Simulation summary

trigonal InGeS3 (P-31m, trigonal) by DD-r2SCANH with spin-orbit coupling → DD-r2SCANH minimum direct gap minus fundamental gap 0.72 eV